Calculated properties

We ran PBEsol on CdHgTe2(001) in Pnma, No. 62 (t_film = 12.0 Å) and found that its ionization potential is 4.79 eV.
When beta-lithium alanate(001) (t_film = 13.0 Å) is calculated with HSEsol, the ionization potential is 7.20 eV.
We ran LAK on Pb2CdS3(001) in Immm, No. 71 (t_film = 6.1 Å) and found that its ionization potential is 4.37 eV.
When SiO2 (amorphous) is measured, the ionisation energy is 9.4 eV. When the (100) surface of stishovite (silicon(IV) oxide) (t_film = 4.2 Å) is calculated with LDA, the ionization potential is 9.20 eV.
We ran r2SCAN on the (11-20) surface of NaIrS2 in P-3m1 (9.1 Å film) and found that its ionization potential is 4.61 eV.
We ran HISS on the (110) surface of MgHN in Ama2 (7.0 Å film) and found that its ionization potential is 5.70 eV.
We ran EV93 on In2Ga2PSb3(11-20) in P3m1, No. 156 (t_film = 4.3 Å) and found that its ionization potential is 4.87 eV.
When the (001) surface of cobalt(II) tellurite (CoTeO3) in Pnma, No. 62 (t_film = 5.3 Å) is calculated with HISS (remark: not the ground state), the ionization potential is 6.78 eV.